First-principles data

formula  case  theory  remark  result
wurtzite GaN with Ca on 8.33% of the cation sites and Si on 8.33% of the cation sites  (0001) film at +2% biaxial strain, one quasi-random Ga40Ca4Si4N48 cell, single domain  LDA  not checked against measurements  piezoelectric tensor element e33 1.17 C/m2; piezoelectric tensor element e31 -0.26 C/m2; piezoelectric tensor element e15 -0.23 C/m2; substrate-clamped piezoelectric coefficient (e31,f) -0.64 C/m2
wurtzite-type AlN with zinc substituted on 8.33% and titanium on 8.33% of the cation sites  fully relaxed, single Al40Zn4Ti4N48 SQS, single domain  HSE  not checked against measurements  piezoelectric tensor element e33 1.75 C/m2; piezoelectric tensor element e31 -0.57 C/m2; piezoelectric tensor element e15 -0.26 C/m2; substrate-clamped piezoelectric coefficient (e31,f) -1.19 C/m2
polar Pca2₁ phase of ZrO2 with 6.25 cat.% La and compensating vacancies on 1.56% of O sites  one Zr30La2O63 quasi-random supercell as a single-domain (111) film, equibiaxial strain of -2%, Voigt axes set with 1 on the long axis and 3 on the polarization vector counted from the fluorite structure  GGA-PBEsol  not checked against measurements  piezoelectric tensor element e33 -1.73 C/m2; piezoelectric tensor element e31 -0.85 C/m2; piezoelectric tensor element e32 -1.94 C/m2; piezoelectric tensor element e15 -0.01 C/m2; piezoelectric tensor element e24 0.79 C/m2
polar orthorhombic (Pca21) ZrO2 with Si on 6.25% of the cation sites  (111) film at 0% biaxial strain, one quasi-random Zr30Si2O64 cell, single domain, axis 1 the long one and 3 along the polarization as counted from fluorite  r2SCAN+rVV10  not checked against measurements  piezoelectric tensor element e33 -1.60 C/m2; piezoelectric tensor element e31 -1.52 C/m2; piezoelectric tensor element e32 -1.61 C/m2; piezoelectric tensor element e15 -0.26 C/m2; piezoelectric tensor element e24 0.88 C/m2
AlN (wurtzite), La content 8.33% of cation sites  (0001) film, εxx = εyy = +1%, single SQS cell (Al44La4N48), single ferroelectric domain  r2SCAN+rVV10  not checked against measurements  piezoelectric tensor element e33 1.70 C/m2; piezoelectric tensor element e31 -0.53 C/m2; piezoelectric tensor element e15 -0.37 C/m2; substrate-clamped piezoelectric coefficient (e31,f) -1.11 C/m2
polar orthorhombic (Pca21) Hf0.5Zr0.5O2 with Sc on 12.5% of the cation sites and compensating vacancies on 3.12% of the O sites  (111) film at 0% biaxial strain, one quasi-random Hf14Zr14Sc4O62 cell, single domain, axis 1 the long one and 3 along the polarization as counted from fluorite  r²SCAN  not checked against measurements; functionals disagree widely  piezoelectric tensor element e33 -0.37 C/m2
AlN (wurtzite), Sc content 8.33% of cation sites  (0001) film, εxx = εyy = -1%, single SQS cell (Al44Sc4N48), single ferroelectric domain  r2SCAN+rVV10  not checked against measurements  piezoelectric tensor element e33 1.52 C/m2; piezoelectric tensor element e31 -0.69 C/m2; piezoelectric tensor element e15 -0.37 C/m2; substrate-clamped piezoelectric coefficient (e31,f) -1.20 C/m2
wurtzite-type GaN with calcium substituted on 12.5% and tin on 12.5% of the cation sites  fully relaxed, single Ga36Ca6Sn6N48 SQS, single domain  LDA  not checked against measurements  piezoelectric tensor element e33 1.14 C/m2; piezoelectric tensor element e31 -0.50 C/m2; piezoelectric tensor element e15 -0.34 C/m2; substrate-clamped piezoelectric coefficient (e31,f) -0.92 C/m2
wurtzite GaN with Ca on 25% of the cation sites and Zr on 25% of the cation sites  stress-free, one quasi-random Ga24Ca12Zr12N48 cell, single domain  GGA-PBEsol  not checked against measurements  piezoelectric tensor element e33 2.19 C/m2; piezoelectric tensor element e31 -0.52 C/m2; piezoelectric tensor element e15 -0.26 C/m2; substrate-clamped piezoelectric coefficient (e31,f) -2.18 C/m2
polar Pca2₁ phase of ZrO2 with 6.25 cat.% Mg and compensating vacancies on 3.12% of O sites  one Zr30Mg2O62 quasi-random supercell as a single-domain (001) film, equibiaxial strain of +2%, Voigt axes set with 1 on the long axis and 3 on the polarization vector counted from the fluorite structure  r²SCAN  not checked against measurements; the polar phase is strongly distorted  piezoelectric tensor element e33 -1.95 C/m2; piezoelectric tensor element e31 -3.35 C/m2; piezoelectric tensor element e32 -3.06 C/m2; piezoelectric tensor element e15 -0.31 C/m2; piezoelectric tensor element e24 0.72 C/m2
wurtzite-type AlN with calcium substituted on 8.33% and titanium on 8.33% of the cation sites  (0001) film, εxx = εyy = +2%, single SQS cell (Al40Ca4Ti4N48), single ferroelectric domain  r²SCAN  not checked against measurements  piezoelectric tensor element e33 2.11 C/m2; piezoelectric tensor element e31 -0.42 C/m2; piezoelectric tensor element e15 -0.17 C/m2; substrate-clamped piezoelectric coefficient (e31,f) -1.36 C/m2
polar orthorhombic ZrO2 (S.G. 29, Pca21), 1.56% O site vacancies, uncompensated  film orientation: (111), biaxial strain: +2%, cell: Zr32O63, single domain, long axis: 1, polarization direction (fluorite reference): 3  LDA  not checked against measurements  piezoelectric tensor element e33 -1.80 C/m2; piezoelectric tensor element e31 -1.61 C/m2; piezoelectric tensor element e32 -1.80 C/m2; piezoelectric tensor element e15 -0.26 C/m2; piezoelectric tensor element e24 0.81 C/m2